Calculated properties

P substituting for Si at the coincidence interface of B20 CoSi(001) with O-terminated α-quartz SiO2(0001), most stable site, one solute atom per 1.54 nm², matched at 8:7 surface cells, rotated by 0°, SiO2 strained by 2.9% and 1.8%
functional: r²SCAN
remark: an idealized interface, with no sites tried inside the SiO2; the partner has distorted; r2SCAN probably overstates its magnetism; the host has moments that may be an artifact; the interface was relaxed in a higher electronic state
shortest P–Co interatomic distance involving the solute: 2.21 Å
shortest P–Si interatomic distance involving the solute: 2.47 Å
shortest P–O interatomic distance involving the solute: 2.79 Å
q_Bader of the P solute: -0.35 e
V_Voronoi of the P solute: 14.5 Å3